## ScTi5N4 (scandium titanium nitride) [P-1, triclinic]
r²SCAN results
formation energy from the elements: -1.68 eV atom⁻¹